- gallium arsenide, pair made of a Ga vacancy defect and a substitutional Si impurity at the As site (v_Ga–Si_As), in its lowest form at each charge: HSE06 hybrid DFT (remark: the pair may not be bound; it may have changed its form) (-2/-3) transition level above the valence band maximum under -2% biaxial (001) in-plane strain, for the lowest-energy orientation 1.178 eV
- first transition state in the aqueous cleavage of the Si-Si bond of SiH(SiH3)(OH)-SiH3 (a cluster model of silicon) by F⁻ with NH4⁺, 3 further explicit waters, etchant at 1 mol/L, its parts already together, associative path; at this point: Si-F forms: ωB97M-V/SMD//B3LYP-D4 Wiberg bond order between the central Si and the leaving Si 0.95, partial charge on the central Si from IAO population analysis 0.75 e, IAO partial charge of the leaving silicon atom 0.35 e, Wiberg bond index of the forming Si–F bond 0.20
- wurtzite beryllium oxide, Ag interstitial (Ag_i): HSE06 hybrid DFT (remark: a lower state may be missing; the carriers may be the host's own; less sure for a partly filled d or f shell; the host's gap may be too narrow; this method missed its lab check) (+/2+) defect level above the top of the valence band 1.49 eV, (+/2+) defect level below the bottom of the conduction band 8.07 eV
- silicon carbide in P63mc, Mg substituting for Si at the 90° Si-core basal Shockley partial, 4H polytype, Burgers vector 1/3⟨1-100⟩, line along ⟨11-20⟩, glide plane (0001), core structure: glide set, with the single-period reconstruction, one defect per 12.3 Å of line: dielectric-dependent r2SCAN hybrid on r2SCAN geometries (remark: the same calculation in r2SCAN missed its lab check in Si; the clean core has a lower form, which was corrected for) binding energy to the dislocation (positive = attractive) for a mid-gap Fermi level, charge state 0 at the core and -2 in the bulk 1.69 eV
- acetylacetone (enol) adsorbed on hydroxylated α-Al2O3(1-102), with 4.1 terminal OH and 4.1 bridging OH per nm², coverage 0.82 per nm², reacted: split into C5H7O2 (on Al) and H (on O), 1 O-H bond opened: ωB97M-V//r2SCAN+rVV10 (remark: not checked against measurements; other products may be lower) reactive adsorption energy E_ads vs. gas-phase adsorbate (more negative = stronger binding) -1.93 eV
- zirconium nitride in Fm-3m, magnesium impurity atoms dissolved, rich limits set by the pure elements or spontaneous vacancies, ignoring other compounds: optB86b-vdW on r2SCAN geometries (remark: not checked against measurements) activation energy for interstitial diffusion at equilibrium under Zr-rich conditions, referenced to the most stable site 9.22 eV, activation energy for interstitial diffusion at equilibrium under N-rich conditions, referenced to the most stable site 12.04 eV
- La atom dissolved interstitially in amorphous Y2Si2O7, mean over cells' lowest sites: HSE06 on r2SCAN geometries (remark: not checked against measurements; a learned potential made the glass) (+/3+) defect level above the top of the valence band 4.11 eV
- α-cristobalite SiO2(101) surface with 4.9 single silanol groups per nm², band of the Hf-Cl stretch of Cl bonded to Hf (mixed with the bend of OH bonded to C and Hf; one mode per cell) at the reacting site after the step O-HfCl3* + glycol → O-HfCl2(OCH2CH2OH)* + HCl (earlier: HfCl4 binds at O-H and loses Cl as HCl), 1.6 nm² cell: r2SCAN+rVV10 (remark: not checked against measurements; the product may have lower forms; less sure, as it couples to atoms that were held) per-cell infrared absorption intensity for light polarized normal to the surface 14 km/mol
- shorted capacitor of wurtzite Al0.67Sc0.33N (0001) on Mo(110) and under Ru(0001), 8 cation planes thick, ordered alloy with zigzag chains of the rarer cation, bcc Mo and hcp Ru strained to fit the film, abrupt single-domain model, polarized toward the top interface, planes counted from the interface that the polarization points away from: r2SCAN+rVV10 (remark: not checked against measurements) local density of states at the Fermi energy in cation plane 7 0.012 per eV per cation, local density of states at the Fermi energy in cation plane 8 0.056 per eV per cation
- reaction Ta(HN(CH3)2)(N(CH3)2)4(NH2)* → Ta(N(CH3)2)4(NH2)* + HN(CH3)2* on N-terminated ε-TaN(10-11): optB88-vdW//rev-vdW-DF2 (remark: this method puts whole depositions too far uphill) reaction energy at infinite separation of the adsorbed species -2.63 eV
- pristine Ir(111), C atom (in C7H9Ru; bonded to 2 H and 2 C) of the adsorbed product of the step Ru(EtCp)2 → Ru(EtCp)* + EtCp*, coverage 0.98 per nm²: PBEsol ΔSCF on r2SCAN+rVV10 geometries (remark: its lab check passed, but had no case like this; the product may have lower forms) C 1s binding energy (referenced to the Fermi level, calibrated to one measured line) 284.79 eV
- germanium, pair made of the vacancy and In at a substitutional site (v_Ge–In_Ge), net spin 1 μB at charge 0 and 0 μB at charge -1: HISS (remark: it has rearranged away from the named sites; the spin is unsure; from an extrapolated curve; such barriers missed their lab check, and real ones can be far lower) hole capture barrier E_b (classical, CCD, initial charge state q = -1) 0.60 eV
- monoclinic HfO2 in P21/c, interstitial Ni, net spin 1 μB at charge +1 and 0 μB at charge 0: DD-r2SCAN (0/+) defect level above the top of the valence band 5.29 eV, (0/+) defect level below the bottom of the conduction band 1.29 eV
- bare C54-TiSi2(001), O atom (bonded to Si and Ti of the surface) of reacted SO2 (split into 2 × O (on Si and Ti) and S (on Si and Ti)), coverage 0.64 per nm²: PBEsol ΔSCF on r2SCAN+rVV10 geometries (remark: not checked against measurements; the thin slab distorts; the surface is metastable, as it has a lower form; other products may be lower) O 1s BE shift (after adding the work function of the surface without adsorbates, reference: O attached to S in SO2 vapor) -5.99 eV
- AlH(CH3)2* → Al(CH3)2* + H* on Cl-precovered, Al-terminated Al3Ti(110) (10.0 Cl/nm²), 1.4 nm² cell: optB88-vdW//rev-vdW-DF2 (remark: the same calculation in rev-vdW-DF2 missed its lab check on clean surfaces' barriers; the layer has a lower arrangement that the search missed; the barrier may be far too high, as the path may not begin at the reactant's lowest pose; the saddle has no imaginary mode on a rigid slab; the surface itself rearranges; may include a further rebuilding of the surface; it binds differently on the clean surface) E_TS(covered) − E_TS(clean), both relative to the gas phase -0.16 eV
- AlH(CH3)2Cl adsorbed on Al/Cu-terminated η2-CuAl(001) (axes b < c < a): RPBE//rev-vdW-DF2 (remark: the same calculation in rev-vdW-DF2 missed its lab check) formation energy w.r.t. Al(s) + CH4(g) + HCl(g) + H2(g) -0.80 eV
- Si self-diffusion along the Σ7 (321)[-111] symmetric tilt grain boundary in diamond-cubic Si, charge 0: HSE06 hybrid DFT (remark: not checked against measurements) formation energy of a Si vacancy, E_f^vac 0.95 eV, Si self-interstitial formation energy 1.76 eV
- vacancy-compensated Be-doped Pca2₁ Hf0.5Zr0.5O2, Be on 3.12% of cation sites and vacancies on 1.56% of O sites, (001) film at -2% biaxial strain, one quasi-random Zr16Hf15BeO63 cell, uniform polarization reversal with oxygen crossing the cation planes, through Pbcm: r2SCAN+rVV10 (remark: this method missed its lab check; real films switch at far lower fields) theoretical intrinsic coercivity from the steepest slope of the polarization-reversal path, forward 15.6 MV/cm, intrinsic E_c from the steepest slope of the path (backward) 17.3 MV/cm
- niobium disilicide in P6222, C40 structure, in tension along [10-10], other stresses relaxed: DFT (PBEsol) (remark: the same calculation in r2SCAN missed its lab check) theoretical tensile strength, taken at the first true-stress peak 26.8 GPa
- bare CoSi2(111), ending in a Si-Co-Si trilayer, Cl atom (bonded to Mo) of intact adsorbed MoOCl4, coverage 0.91 per nm²: r2SCAN ΔSCF on r2SCAN+rVV10 geometries (remark: its lab check passed, but had no case like this; partly dissociated, with a bond stretched by over 18%; at best metastable, as a reacted form is lower; a charge-transfer final state, so the main line may lie higher) Cl 2p3/2 binding energy (referenced to the Fermi level, calibrated to one measured line) 197.56 eV
- nickel disilicide in Fm-3m, W interstitial migration: r2SCAN meta-GGA Bader charge of W in the lowest-energy configuration 0.13 e, W magnetic moment in the lowest-energy configuration 0 Bohr magnetons, ground-state relaxation volume 14.8 Å^3, nearest tungsten-silicon separation in the lowest-energy state 2.49 Å, nearest tungsten-nickel separation in the lowest-energy state 2.77 Å
- ferroelectric orthorhombic Hf0.5Zr0.5O2 (space group Pca21) with 3.12% of the anion sites occupied by N and 3.12% by F, stress-free, one quasi-random Hf16Zr16O60N2F2 cell, uniform polarization reversal with the polar and spacer layers swapping roles: DFT (PBEsol) (remark: not checked against measurements) ferroelectric switching barrier 75.6 meV per formula unit, end-point energy difference of the switching path (final minus initial) at fixed dopant arrangement 49.9 meV per formula unit, switched charge density along c divided by two (P_s) 50.3 μC cm⁻²
- amorphous multicomponent oxide with In, Ga and Zn cations in a mole ratio of 2:1:2, O atom (neighbours Ga at 1.89 Å (which has 4 O), In at 2.09 Å (6 O), In at 2.25 Å (6 O); 2.84 Å from the defect) at an O vacancy holding one H (charge -1; as H on metal; the missing O was bonded to 3 In and 1 Zn; nearest metals In at 1.8 Å, In at 2.2 Å, Zn at 2.2 Å, In at 2.3 Å and Zn at 3.7 Å): LAK on r2SCAN geometries (remark: such values missed their lab check; a learned potential made the glass; it may ionize in a larger cell; metals trap two of the electrons, and in HSE06 such forms are almost never as stable as charge +1) nuclear quadrupole coupling constant C_Q of ¹⁷O 4.27 MHz, quadrupolar asymmetry 0.10
- monoclinic ZrO2 in P21/c, Cl on O's site next to Hf on Zr's site, charge +1, on the O site with 3 Zr at 2.05 to 2.16 Å, atom: Hf with 6 O at 2.03 to 2.32 Å and 1 Cl at 2.42 Å, part of the defect: r2SCAN ΔSCF (remark: such values missed their lab check, which had only other elements; the frozen core may make Hf's shifts 10 to 20% too large) Hf 4f binding energy minus that of hafnium substituting for zirconium in charge state 0 0.25 eV, initial-state contribution to the Hf 4f core-level shift relative to substitutional Hf on the Zr site in charge state 0 0.30 eV, final-state component of the Hf 4f CLS (vs. Hf_Zr with q = 0) -0.05 eV